Simulation summary

HSE06 predicts that a C vacancy near the SiO$_{2}$/4H-SiC(1-100) interface (2.0 Å into the 4H-SiC from interface 1, at a site bonded to 4 Si) (remark: one site in one model; the defect moves or rebonds away from this site; includes a wider rearrangement of the stack; this method missed its lab check) has an E$_{t}$ − E$_{v}$ (+2/+1), 4H-SiC of 1.53 eV, an energy of the 4H-SiC CBM above the +2/+1 transition level of 1.61 eV, a +2/+1 trap level above the valence band edge of amorphous SiO$_{2}$ of 3.68 eV and a depth of the (+2/+1) defect level below the conduction band edge of amorphous SiO$_{2}$ of 3.79 eV.